Simulation summary

When ordered Hf₀.₈Zr₀.₂Se₂ (C2/m) is calculated with r2SCAN+D3(BJ), the harmonic mean of the directional hole effective masses is 0.549 m_0.

We ran HSE06+D3(BJ) on ordered Hf₀.₇₅Ti₀.₂₅SSe (P-3m1) and found that its calculated maximum bandgap in the neighbourhood of the Fermi energy is 0.528 eV and its calculated E_gap (HOMO-LUMO) is 0.528 eV.